r2SCAN on HSE06 geometries predicts that a Hf–vacancy defect pair (Hf$_\text{Al}$–V$_\text{O}$) in θ-aluminium oxide (charge 0, spin 1/2, on the Al site with 6 O at a mean 1.93 Å and the O site with 3 Al at a mean 1.79 Å, about Cs symmetry, nucleus: Al with 6 O at 1.86 to 2.02 Å, 3.21 Å from the atom with the most spin, mean of 2 alike) (remark: the isotropic part lacks core polarization) has an isotropic hyperfine parameter a for ²⁷Al of 10.9 MHz and a ²⁷Al anisotropic hyperfine constant b (A∥ = a + 2b) of 0.67 MHz.
HSE predicts that an O–Y defect pair (O$_\text{N}$–Y$_\text{Al}$) in wurtzite aluminium nitride (space group #186) (charge 0, spin 1/2, about C1 symmetry, nucleus: Al with 4 N at 1.85 to 1.90 Å, 5.37 Å from the atom with the most spin) (remark: this charge is never the stable one; the isotropic part lacks core polarization) has an isotropic hyperfine parameter a for ²⁷Al of 14.2 MHz and a ²⁷Al anisotropic hyperfine constant b (A∥ = a + 2b) of 0.73 MHz.